Simulation summary

With PET-MAD-S 1.6+D3(BJ) (machine-learned potential), we obtain for monoclinic HfPtS4 (space group #10) (remark: without LO-TO splitting) a highest zone-center phonon frequency of 339 cm⁻¹.
With PBE, we obtain for cubic CdAg2Ge (space group #225) a formation energy of 0.13 eV per atom.
With PBEsol, we obtain for rhombohedral Li3BiS3 (space group #161) (under 20 GPa pressure) a change in volume of -27.77 %.
With PET-OMAD-S+D3(BJ) (machine-learned potential), we obtain for Cd2Cl3Br (space group P-6m2) (remark: without LO-TO splitting) a highest zone-center phonon frequency of 311 cm⁻¹.
Calculations on Al3InP4 (space group Amm2) (Ima2 order) with MACE-MPA-0 (machine-learned potential) yield a formation energy of -0.51 eV per atom.
With MACE-MPA-0 (machine-learned potential), we obtain for Li4Au2SiSn (space group R3m) a volume of 15.8 Å³ per atom.
With PBE, we obtain for tetragonal AlVSi2S2 (space group #99) a density of states within about 0.2 eV of the Fermi level of 0.583 states/eV per atom.
Calculations on ceria (CeO2) (space group #225) (under uniaxial strain of +2% in the [110] direction, other dimensions fixed) with PBE yield a mean distance to the nearest neighbour of 2.369 Å, a shortest distance from O to its first shell of neighbours of 2.369 Å and a longest distance from O to its first shell of neighbours of 2.400 Å.
With PBEsol, we obtain for rhombohedral yttrium orthoaluminate (YAlO3) (space group #155) (under uniaxial strain of +2.4% in the [1-100] direction, other dimensions fixed) a mean electron effective mass of 0.46 electron masses.
Calculations on orthorhombic LiTi3O4 (space group #65) with LDA yield a density of states within about 0.2 eV of the Fermi level of 0.439 states/eV per atom.
Calculations on hexagonal TiMoN2 (space group #194) with SevenNet-l3i5 (machine-learned potential) yield a formation energy of -0.95 eV per atom.
Calculations on orthorhombic ordered KTa0.5Nb0.5O3 (space group #25) with SCAN yield a theoretical smallest direct gap of 2.451 eV.
Calculations on CdZnSn2O6 (space group R3) (+1% biaxial strain in the (0001) plane) with PBE0@PBE yield a theoretical band gap of 3.25 eV.
Calculations on rhombohedral ordered NaTa0.5Nb0.5O3 (space group #146) with SevenNet-0 (machine-learned potential) yield an elastic constant C44 of 40.35 GPa, a Poisson's ratio (Hill average) of 0.300, a longitudinal speed of sound in a polycrystal of 5.675 km/s, a transverse speed of sound in a polycrystal of 3.035 km/s and an elastic Debye temperature of 436.1 K.
Calculations on orthorhombic ordered Mg0.5Zn0.5Se0.25Te0.75 (space group #42) with r2SCAN yield a hole mass (harmonic mean over directions) of 0.388 m_e.
With PBEsol, we obtain for a sheet of In3SbTe6 (on the lattice of Bi3SbTe6) a mean distance to the nearest neighbour of 2.872 Å, a height between the outermost atoms of 7.203 Å and a mean distance from the In site to its 6 nearest neighbours of 3.055 Å.